Simulation summary

Formula	Symmetry	Functional	Result
Ag₅SbS₄Br₂	Amm2, orthorhombic	r2SCAN meta-GGA	NN Sb–S separation 2.37 Å; NN Ag–S separation 2.52 Å; NN Ag–Br separation 2.75 Å
Ca₃Ag₇Al₂	R3̄m, rhombohedral	r2SCAN meta-GGA	NN Ag–Al separation 2.67 Å; NN Ag–Ag separation 2.83 Å; NN Ca–Ag separation 3.29 Å; NN Ca–Al separation 3.29 Å
GeWO₄	C2/c, monoclinic	r²SCAN+U	NN W–O separation 1.78 Å; NN Ge–O separation 2.17 Å
LaCeCu₂Bi₂Sb₂	P4mm, tetragonal	r²SCAN+rVV10	NN Cu–Sb separation 2.66 Å; NN Bi–Bi separation 3.17 Å; NN Ce–Cu separation 3.23 Å; NN La–Cu separation 3.30 Å
KNiBr₃	Pnma, orthorhombic	r²SCAN+U+rVV10	NN Ni–Br separation 2.49 Å; NN K–Br separation 3.27 Å
NiCuGe	P4/nmm, tetragonal	r2SCAN meta-GGA	NN Cu–Ge separation 2.41 Å; NN Ni–Ge separation 2.42 Å
Ca₂Zn₃Ga₅	P4̄m2, tetragonal	r2SCAN meta-GGA	NN Zn–Ga separation 2.45 Å; NN Zn–Zn separation 2.55 Å; NN Ga–Ga separation 2.61 Å; NN Ca–Zn separation 3.17 Å
Sr5Mg4Zn	P4/mmm	r2SCAN meta-GGA	NN Sr–Zn separation 3.43 Å; NN Sr–Mg separation 3.61 Å
MgTi₃Se₆	P2₁/m, monoclinic	r²SCAN+rVV10	NN Ti–Se separation 2.48 Å; NN Mg–Se separation 2.64 Å
Ca3Cu2Al4	C2/m	r2SCAN meta-GGA	NN Cu–Al separation 2.43 Å; NN Ca–Cu separation 3.06 Å; NN Ca–Al separation 3.18 Å
ScFe6In6	Immm	r2SCAN meta-GGA	NN Fe–Fe separation 2.63 Å; NN Fe–In separation 2.72 Å; NN Sc–In separation 2.99 Å
Y₆PSe₂S₃	C2/m, monoclinic	r2SCAN meta-GGA	NN Y–S separation 2.73 Å; NN Y–P separation 2.76 Å; NN Y–Se separation 2.90 Å
cubic Laves phase TaCo₂	-	r2SCAN meta-GGA	NN Co–Co separation 2.39 Å; NN Ta–Co separation 2.80 Å
Ag₄GaAl₃	C2/m, monoclinic	r2SCAN meta-GGA	NN Ag–Ga separation 2.76 Å; NN Ag–Al separation 2.78 Å
BaNiCr2O8	R-3	r²SCAN+U	NN Cr–O separation 1.64 Å; NN Ni–O separation 2.04 Å; NN Ba–O separation 2.91 Å
V₄Mn₅Fe	P4/mmm, tetragonal	r2SCAN meta-GGA	NN V–Mn separation 2.53 Å; NN Mn–Fe separation 2.58 Å
Sc₂At₃	C2/m, monoclinic	r²SCAN+rVV10	NN Sc–At separation 2.94 Å; NN Sc–Sc separation 3.03 Å
Ca₆Ag₂N	P2₁/c, monoclinic	r2SCAN meta-GGA	NN Ca–N separation 2.41 Å; NN Ca–Ag separation 3.04 Å
CdMoF6	R-3	r²SCAN+U	NN Mo–F separation 1.97 Å; NN Cd–F separation 2.23 Å
Fr2CoSe2	Ibam	r²SCAN+rVV10	NN Co–Se separation 2.45 Å; NN Fr–Se separation 3.62 Å
MnCo4In	F-43m	r2SCAN meta-GGA	NN Co–Co separation 2.38 Å; NN Co–In separation 2.81 Å; NN Mn–Co separation 2.81 Å
NbV₂MoTe₈	Pmm2, orthorhombic	r²SCAN+rVV10	NN V–Te separation 2.71 Å; NN Mo–Te separation 2.73 Å; NN Nb–Te separation 2.78 Å
K2DyTmS4	P2/m	r²SCAN+rVV10	NN Tm–S separation 2.72 Å; NN Dy–S separation 2.74 Å; NN K–S separation 3.14 Å
La₄AgZn₃	P4/mmm, tetragonal	r2SCAN meta-GGA	NN La–Zn separation 3.24 Å; NN La–Ag separation 3.31 Å